crystal  system  method  remark  vertical level above valence band of 4H-SiC (charge -1 to -2) [eV]  relaxation energy after the vertical transition (charge -1 to -2) [eV]  vertical level above valence band of 4H-SiC (charge -2 to -1) [eV]  relaxation energy after the vertical transition (charge -2 to -1) [eV]  mass-weighted displacement ΔQ between the charge states (-1/-2) [amu^½ Å]
C vacancy (V_C) near the interface of SiO2 with the polar basal faces of 4H-SiC  SiO2 on C-face 4H-SiC(000-1), interface 2, 3.1 Å deep in the 4H-SiC, site with 4 Si neighbours  HSE06  one site in one model; this method missed its lab check  3.47  0.70  2.08  0.69  3.5